Simulation summary

(1-10) Cl18 Re3 Tl2 surface (No. 1) by r2SCAN+rVV10 (remark: may be polar) -> surface energy 0.2 J/m²
(10-12) Ge2 O6 Pb1 surface (No. 162) by r2SCAN meta-GGA -> surface energy 1.2 J/m²
(012) N1 O2 Sc1 Si1 surface (No. 33) by r2SCAN meta-GGA -> surface energy 1.3 J/m²
(041) Ba1 Bi2 O5 surface (No. 63) by r2SCAN meta-GGA (remark: perhaps lowered by a distortion) -> surface energy 0.5 J/m²
(10-12) C2 Hf2 N1 Ta1 surface (No. 194) by r2SCAN meta-GGA -> surface energy 2.9 J/m²
(110) Bi4 Co1 Pd3 Sc4 surface (No. 215) by r2SCAN+rVV10 -> surface energy 1.3 J/m²
(10-11) beta-diniobium carbide surface by r2SCAN meta-GGA -> surface energy 2.8 J/m²
(001) Ca2 Cu1 Fe1 O3 S1 surface (No. 129) by r2SCAN meta-GGA -> surface energy 0.9 J/m²
(11-20) Fe4 Pd1 Re3 surface (No. 187) by r2SCAN meta-GGA -> surface energy 2.6 J/m²
Y3BO3N2 (P-6m2), (10-10) surface by r2SCAN meta-GGA (remark: may be polar) -> surface energy 1.1 J/m²
CoSi (P21/c), (10-4) surface, no spin by r2SCAN meta-GGA -> surface energy 2.1 J/m²
(3-1-21) Fe6 Mn2 Ta1 surface (No. 148) by r2SCAN meta-GGA -> surface energy 2.4 J/m²
(010) Co3 Ga2 Ge1 surface (No. 65) by r2SCAN meta-GGA -> surface energy 1.4 J/m²
(10-12) Mn1 Ru2 Si2 Ti1 surface (No. 164), spin polarization neglected by DFT (PBEsol) -> surface energy 2.7 J/m²
(131) B2 N2 Nb5 surface (No. 65) by r2SCAN meta-GGA -> surface energy 2.4 J/m²
(11-20) Mn1 O3 Tc1 surface (No. 161) by r2SCAN+U -> surface energy 1.6 J/m²
(100) Cr1 S1 Se1 surface (No. 12) by r2SCAN+rVV10 -> surface energy 0.2 J/m²
ScHfFe6 (P-6m2), (0001) surface by r2SCAN meta-GGA -> surface energy 2.1 J/m²
(01-13) Co2 Pd1 surface (No. 164) by r2SCAN meta-GGA -> surface energy 1.8 J/m²
(331) Co6 Ta1 Ti1 surface (No. 225) by r2SCAN meta-GGA -> surface energy 2.8 J/m²
(031) As1 In1 Sn2 surface (No. 59) by r2SCAN+rVV10 -> surface energy 0.8 J/m²
(20-23) α-manganese telluride surface (No. 194) by r2SCAN+rVV10 -> surface energy 0.6 J/m²
(010) Cs4 N10 O1 surface (No. 5) by r2SCAN+rVV10 (remark: perhaps lowered by a distortion) -> surface energy 0.3 J/m²
ZrMn2Ru3 (P-3m1), (10-11) surface by r2SCAN meta-GGA -> surface energy 2.0 J/m²
(100) Fe16 Hf3 Sb1 Ti4 surface (No. 215) by r2SCAN meta-GGA -> surface energy 2.3 J/m²
NaFeCr4S8 (Cm), (010) surface by r2SCAN meta-GGA -> surface energy 0.7 J/m²
(11-20) B4 C3 Ta2 Ti1 W2 surface (No. 187) by DFT (PBEsol) -> surface energy 3.8 J/m²
(0001) Co4 Ge2 Mn1 Ti1 surface (No. 166) by r2SCAN meta-GGA -> surface energy 2.4 J/m²
(100) Ag3 Cu1 S1 Te1 surface (No. 109) by r2SCAN+rVV10 -> surface energy 0.4 J/m²
(015) Be4 Cu1 P5 Zn3 surface (No. 44) by r2SCAN meta-GGA (remark: may be polar) -> surface energy 0.6 J/m²
Mn2Co3Ge (R-3m), (10-17) surface by r2SCAN meta-GGA -> surface energy 1.9 J/m²
(0001) Fe5 Nb2 Zr1 surface (No. 186) by r2SCAN meta-GGA -> surface energy 2.5 J/m²